First-principles data

Formula & Space group & System & Functional & Remark & Result \\
\hline
the aqueous cleavage of the Ge-Si bond of Ge(SiH3)2(OH)-SiH3 (a cluster model of SiGe) by OH⁻ with N(CH3)4⁺ & - & 3 further explicit waters, etchant at 1 mol/L, its parts already together, associative path & ωB97M-V/SMD//B3LYP-D4 & this method missed its lab check & electronic energy of the reactant complex relative to the separated reactants -60.6 kJ/mol; electronic energy of the first transition state relative to the separated reactants (Ge-O forms and H transfer) -34.6 kJ/mol; electronic energy of the first intermediate relative to the separated reactants (adduct) -49.5 kJ/mol; electronic energy of the second intermediate relative to the separated reactants (with the bond broken and a new group on the center) 8.6 kJ/mol; electronic energy of the third transition state relative to the separated reactants (H transfer) 29.9 kJ/mol; electronic energy of the product complex relative to the separated reactants -59.7 kJ/mol \\
gaseous TaCl5(C2H4) & - & name: pentachloro(ethylene)tantalum & G0W0@ωB97X-D3(BJ)//ωB97X-D3(BJ) & not checked against measurements & binding energy of occupied level 1 (counted from the highest, with levels of like energy grouped) 10.9 eV; binding energy of occupied level 2 (counted from the highest, with levels of like energy grouped) 11.6 eV; binding energy of occupied level 3 (counted from the highest, with levels of like energy grouped) 13.0 eV; binding energy of occupied level 4 (counted from the highest, with levels of like energy grouped) 13.5 eV; binding energy of occupied level 5 (counted from the highest, with levels of like energy grouped) 13.7 eV; binding energy of occupied level 6 (counted from the highest, with levels of like energy grouped) 14.0 eV \\
interstitial hydrogen in amorphous indium titanium oxide (In:Ti = 5:1) & - & mean over O sites bonded to 3 In & r2SCAN & a learned potential made the glass; not checked against measurements & energy relative to the average O site (charge +1) -0.28 eV \\
β-Si3N4(0001) surface with 6.0 NH2 groups and 6.0 NH groups per nm² & - & etch step (*N)2SiF2 + HCl(g) + NH3(g) → (*N)SiClF2 + *NH + NH3(g) (HCl breaking the Si-N back bond, with NH3 as the proton's relay; once the site has reacted with 1 HF; the site also has a dative bond to *NH2), 1.50 nm² cell & HSE06-D3(BJ)//r2SCAN+rVV10 with a ωB97M-V cluster correction & not checked against measurements; a proton is already shared or passed in the adsorbed state & co-adsorption energy of both molecules before reaction (negative if bound) -1.56 eV \\
wurtzite ZnO & P63mc & Ir on Zn's site, net spin 2 μB at charge +1 and 3 μB at charge 0 & HISS & a lower electronic state was found; one vibration describes it poorly; such barriers missed their lab check, and real ones can be far lower & classical capture barrier from the configuration-coordinate curves (electron capture at charge +1) 0.53 eV \\
CH2OH on the (10-15) face of ruthenium precovered by 1,3-cyclohexadiene at 1.2 per nm² & - & 1.69 nm² cell, chd: 1,3-cyclohexadiene & rev-vdW-DF2 & - & net Bader charge on the adsorbate -0.25 e; work function change on adsorption -0.04 eV; highest harmonic wavenumber of the adsorbate 3305 cm-1 \\
elementary step IrH(PF3)4* → Ir(PF3)4* + H* at the Al/Ir-terminated (110) surface of IrAl & - & - & harmonic transition-state theory on RPBE//rev-vdW-DF2 & the barrier may be far too high, as the top wasn't joined to the reactant; no saddle, as the path falls straight to the products; further bonds break past the saddle & log10 of the backward rate constant in s⁻¹ (300 °C, per site at unit coverages) 5.7; log10 of the reaction probability per collision from the gas (300 °C) -17.5 \\
α-aluminum oxide & - & Vac_O-Ga_Al complex, net spin 0 μB at charge +2 and 1 μB at charge +1, in a metastable form at charge +1 & HISS & one charge is never the lowest (negative U) & mass-weighted displacement ΔQ between the charge states (+2/+1) 1.96 amu^½ Å; largest displacement of an atom between the charge states (+2/+1) 0.17 Å \\
a single Si adatom on W(100) & - & - & transition-state theory on r2SCAN+rVV10 & this method missed its lab check on barriers; the slab's magnetism may be an artefact & rate per path of hopping in the easiest direction (25 °C) 1.1e-23 s⁻¹; rate per path of hopping in the easiest direction (100 °C) 1.9e-16 s⁻¹; rate per path of hopping in the easiest direction (250 °C) 3.2e-08 s⁻¹; rate per path of hopping in the easiest direction (400 °C) 0.0012 s⁻¹ \\
quartz (silica) & No. 154 & Hf_Si-Al_Si complex, charge 0, spin 1/2, about C1 symmetry, nucleus: O with 2 Si at 1.61 to 1.62 Å, 4.75 Å from the atom with the most spin & r2SCAN on HSE06 geometries & HSE06, which gave the structure, may spread the hole too far; in a test radical the isotropic part was over 25% off the all-electron value & isotropic ¹⁷O hyperfine coupling a -2.65 MHz; axial ¹⁷O hyperfine coupling b (A∥ = a + 2b) -6.76 MHz \\
O-vacancy–2H complex near the interface of a SiO2 overlayer on the polar GaN faces & - & 2.5 Å into the amorphous SiO2 from interface 1, the Ga face, (0001), of GaN against SiO2 & r2SCAN & one site in one model; the defect moves or rebonds away from this site; not checked against measurements & passivation reaction energy (negative if exothermic) exchanging atoms with H2 molecules (Fermi level at mid-gap of GaN) -0.94 eV \\
sulfur in-diffusion at Pd(111) & - & 1.7 S atoms/nm², from its most stable site on the surface to that up to 2.15 Å deep & rev-vdW-DF2 + harmonic transition-state theory & not checked against measurements & log10 of the rate constant in s⁻¹ (200 °C) -5.3; log10 of the rate constant in s⁻¹ (300 °C) -2.2; log10 of the rate constant in s⁻¹ (400 °C) 0.0 \\